DFT results

- unsupported (110) nanosheet comprising 6 cationic layers of t-HfO2 (P42/nmc), indexed with a = 3.6 Å, b = 3.6 Å, c = 5.2 Å, clean (2×1) slab, symmetry fixed: r²SCAN+rVV10 (remark: not checked against measurements; keeps its phase only while its symmetry is held) mean bond length of O bound to 2 cations (at the surface) 2.03 Å, mean Bader charge of O bound to 2 cations (at the surface) -1.27 e, mean bond length of O bound to 4 cations (at the surface) 2.24 Å, mean Bader charge of O bound to 4 cations (at the surface) -1.33 e